{"compound": "Co", "space_group": "Fm-3m", "system": "adsorbed atomic H on the (111) surface, unreconstructed, with the B step (close-packed, with a triangular microfacet), on the vicinal (332) surface with terraces 11.3 Å wide, one H per 7.3 Å of step, with H in the terrace's middle, in an hcp hollow, bonded to 3 Co of the terrace", "method": "RPBE on rescaled PBEsol geometries", "H magnetic moment [μ_B]": 0.0}